When MoO₂* → MoO* + O* on Mo(321) precovered with 16.2 Si/nm² (1.11 nm² surface supercell) is calculated with RPBE//rev-vdW-DF2 (remark: this method puts whole depositions too far uphill; the surface itself rearranges), the energy change of the surface reaction, each species adsorbed on its own is -0.27 eV. When the reaction Ru(cyclo[C(CH2CH3)CCHCHCH])(dmpd)* → Ru(dmpd)* + cyclo[C(CH2CH3)CCHCHCH]* on Ru(10-15) (dmpd: 2,4-dimethylpentadienyl) is calculated with r2SCAN+rVV10//rev-vdW-DF2 (remark: this method puts whole depositions too far uphill), the energy change of the surface reaction, each species adsorbed on its own is -0.62 eV.